Computed values

r2SCAN+U+rVV10 gives RbVBr3 (space group P63/mmc) an average partial charge on rubidium by Bader partitioning of 0.88 e, an average partial charge on vanadium by Bader partitioning of 1.32 e and an average partial charge on bromine by Bader partitioning of -0.73 e.
r2SCAN predicts that trigonal Mg6Pt2Au (space group P-3m1, No. 164) has an average partial charge on magnesium by Bader partitioning of 1.53 e, an average partial charge on platinum by Bader partitioning of -3.47 e and an average partial charge on gold by Bader partitioning of -2.27 e.
r2SCAN gives K3Y3RhO8 (space group R-3m) an average partial charge on potassium by Bader partitioning of 0.83 e, an average partial charge on yttrium by Bader partitioning of 2.18 e, an average partial charge on rhodium by Bader partitioning of 1.53 e and an average partial charge on oxygen by Bader partitioning of -1.32 e.
r2SCAN predicts that Ni3Zn2Ge (space group P-3m1) has an average partial charge on nickel by Bader partitioning of -0.20 e, an average partial charge on zinc by Bader partitioning of 0.30 e and an average partial charge on germanium by Bader partitioning of 0.02 e.